Formula; Space group; Case; Functional; Result
monoclinic Ga2S3; Cc; at 600 K; r2SCAN; "median free path of the heat carriers 51 nm; median group velocity of heat-carrying phonons 2.5 km/s; thermal-conductivity-weighted median phonon lifetime 16 ps"
Sr₃W₂N₆; I4/mmm; -; r2SCAN; density of states at the Fermi level with spin-orbit coupling 0.10 per eV per atom
Cu₂AlBSe₄; I4̄; -; r2SCAN; stiffness coefficient c16 -0.6 GPa
La₂OSeF₂; P6₃/m; -; r2SCAN; "vibrational free energy at 50 K 39 meV atom⁻¹; vibrational free energy at 100 K 36 meV atom⁻¹; vibrational free energy at 200 K 20 meV atom⁻¹; vibrational free energy at 298 K -5 meV atom⁻¹; vibrational free energy at 600 K -125 meV atom⁻¹; vibrational free energy at 1000 K -343 meV atom⁻¹"
K₂Al(SO₄)F₃; Pbcn; temp. 300 K; r2SCAN; "lattice thermal conductivity κL in the a direction 0.68 W/m·K; κph ∥ b 0.71 W/m·K; c-axis phonon thermal conductivity kph 2.0 W/m·K"
Ba₂InRuO₆; Fm3̄m; -; r2SCAN and HSE06; "ε∞ 5.25; ionic contribution to the dielectric constant 17.1; n 2.29; double refraction 0.000; normal-incidence reflectivity from ε∞ 0.154; clamped-ion polarisability 19.4 Å³ per formula unit"
Ba₃Lu₄O₉; R3; -; r2SCAN; "maximum longitudinal piezoelectric coefficient e33* 0.57 C m⁻²; longitudinal d_max 2.3 pC/N; maximum shear piezoelectric coefficient d 4.6 pC/N; abs(dh) 2.7 pC/N; largest longitudinal open-circuit electric field per unit uniaxial stress 12.4 mV m/N; square of the maximum thickness-mode electromechanical coupling factor 0.3 %"
Li(H₂SeO₃)(HSeO₃); Pc; -; r2SCAN; "maximum thickness-shear electromechanical coupling coefficient k² 2.2 %; maximum e31,f 0.28 C m⁻²; maximum energy harvesting figure of merit 1.2 GPa"
Ni₂Mo₃O₈; P6₃mc; -; r2SCAN+U; "average linear thermal expansivity at T = 300 K 5.0 ppm/K; mean αL (300–1000 K) 6.4 ppm/K; mean linear CTE at 300 K (full QHA) 5.1 ppm/K; average Gruneisen parameter at 300 K 1.00; thermal pressure coefficient γV at 300 K 2.8 MPa/K; ΔVZP/V_static 0.65 % of volume"
La₃MnGa₅O₁₄; P321; temp. 300 K; r2SCAN+U; "phonon thermal conductivity in the a direction inside one 100 nm grain 1.2 W/m·K; grain-interior phonon thermal conductivity parallel to b at 100 nm grain size 1.2 W/m·K; lattice contribution to the thermal conductivity along c within one grain of size 100 nm 1.9 W/m·K"
MnFeS2; P-4m2; -; r2SCAN+rVV10; "vibrational free energy at 50 K 39 meV atom⁻¹; vibrational free energy at 100 K 36 meV atom⁻¹; vibrational free energy at 200 K 20 meV atom⁻¹; vibrational free energy at 298 K -5 meV atom⁻¹; vibrational free energy at 600 K -125 meV atom⁻¹; vibrational free energy at 1000 K -342 meV atom⁻¹"
layered LiCrO2; R-3m; at 600 K; r2SCAN+U; "median vg (heat carriers, lowest-κ direction) 2.5 km/s; median relaxation time of heat-carrying phonons along the lowest-κ direction 1.2 ps"